Simulation summary

We ran PBEsol (partly with r²SCAN force constants) + T-matrix and Boltzmann transport on P_i in β-silicon nitride (defect charge +2, spin moment 1 μB, 1×10²⁰ defects per cm³, 300 K, BTE-RTA, phonon-electron scattering not included) (remark: the same calculation in r2SCAN missed its lab check on dopants that give free carriers; the defect's scattering is probably a little low; leaves out scattering by the defect's spin or reorientation; this method makes the pure crystal's conductivity far too high) and found that its frequency at which the cumulative κL reaches 50% of its total is 3.8 THz and its phonon mean free path ℓ at which the normalised accumulated κ is 50% is 170 nm. We ran r²SCAN + T-matrix and Boltzmann transport on P_i in 3C-silicon carbide (defect charge +1, conc. 1E20 cm-3, temp. 300 K, relaxation-time approx., w/o free-carrier scattering) (remark: this method missed its lab check on dopants that give free carriers; the defect's scattering is probably a little low; may not be converged in the phonon mesh) and found that its frequency at which the cumulative κL reaches 50% of its total is 1.9 THz and its phonon mean free path ℓ at which the normalised accumulated κ is 50% is 3700 nm.